Calculated properties

initially clean m-ZrO2(001) after O → 2 Cl exchange at 0.9 O/nm² (rearranged structure) (simulation cell with a 1.07 nm² cross-section parallel to the surface) was studied in r²SCAN+rVV10, where its broken backbonds per supercell equals 0.
O-adsorbed Ir(100) (θ = 6.8 O/nm², initially adsorbate-free surface) (simulation cell with a 1.18 nm² cross-section parallel to the surface) was studied in r²SCAN+rVV10, where its broken backbonds per supercell equals 0.
Within r²SCAN+rVV10, I-adsorbed Al(100) (θ = 6.3 I/nm², initially adsorbate-free surface) (simulation cell with a 1.27 nm² cross-section parallel to the surface) (remark: a rebuilt layer, which a real surface needn't reach) is found to have a broken backbonds per supercell of 28.
Within r²SCAN+rVV10, Cl/Si(111), coverage 15.6 Cl nm⁻², adsorbed on the clean 2×2 adatom/rest-atom reconstruction (simulation cell with a 1.53 nm² cross-section parallel to the surface) (remark: a rebuilt layer, which a real surface needn't reach) is found to have a broken backbonds per supercell of 19.